Formula & Space group & Case & Functional & Remark & Result \\
\hline
hexagonal Hg1 Rb6 S4 & P6$_{3}$mc & - & r2SCAN+rVV10 & - & maximum phonon frequency 251 cm^-1; phonon band center 109 cm^-1; Debye temp. (from avg. phonon frequency) 210 K; largest phonon band gap 35 cm^-1; phonon zero-point energy E$_{ZP}$ 20.3 meV atom⁻¹; specific heat at constant volume at 298 K 0.316 kJ/(kg K) \\
rhombohedral Cu3 Nb1 S1 Se3 & R3m & at 300 K & r2SCAN & - & phonon frequency at 50% of cumulative κ$_{lat}$ (grain size 100 nm) 49 cm^-1; phonon frequency at 90% of cumulative κ$_{lat}$ (grain size 100 nm) 74 cm^-1 \\
monoclinic ordered Mg$_{0.25}$Zn$_{0.75}$S & Pm & at 300 K & r2SCAN & - & median mean free path (MFP) of heat-conducting phonons 250 nm; thermal-conductivity-weighted median phonon group velocity 2.6 km/s; τ$_{median}$ of heat-conducting phonons 88 ps \\
orthorhombic Cu2 Mn1 S4 Si1 & Pmn2$_{1}$ & - & r2SCAN and PBEsol+U & - & maximum longitudinal piezoelectric modulus e 0.31 C/m²; largest longitudinal piezoelectric charge coefficient 3.4 pC/N; max. shear d coefficient 4.7 pC/N; absolute value of the hydrostatic piezoelectric charge coefficient 0.3 pC/N; largest longitudinal piezoelectric voltage constant 39.0 mV m/N; max. thickness-mode k² 0.7 % \\
tetragonal As1 Ir1 La1 & I4$_{1}$md & - & r2SCAN & - & electron-phonon resistivity at 300 K 110.0 μΩ cm \\
orthorhombic O5 Pr2 Ti1 & Pnma & - & r2SCAN & - & vibrational contribution to the free energy at 50 K 62 meV atom⁻¹; vibrational contribution to the free energy at 100 K 60 meV atom⁻¹; vibrational contribution to the free energy at 200 K 50 meV atom⁻¹; vibrational contribution to the free energy at 298 K 32 meV atom⁻¹; vibrational contribution to the free energy at 600 K -59 meV atom⁻¹; vibrational contribution to the free energy at 1000 K -236 meV atom⁻¹ \\
Li2NiO3 & C2/m & at 300 K & r2SCAN+U & - & median mean free path (MFP) of heat-conducting phonons 25 nm; thermal-conductivity-weighted median phonon group velocity 4.7 km/s; τ$_{median}$ of heat-conducting phonons 4.9 ps \\
Ag2ZnGeSe4 & I-4 & - & r2SCAN + SOC & The undoped crystal's own electrons and holes change the coefficient by 10 μV/K or more up to 10¹⁹ per cm³ at 900 K, and the second set's often at heavier doping and lower temperature too. Those values, of which some even have their sign reversed, hang on the gap, and on giving electrons and holes the same relaxation time. r2SCAN usually makes a gap too narrow. HSE06 gives these bands a gap of 1.23 eV & n$_{i}$ at 600 K 2.7e+16 per cm³; n$_{i}$ at 900 K 5.3e+17 per cm³ \\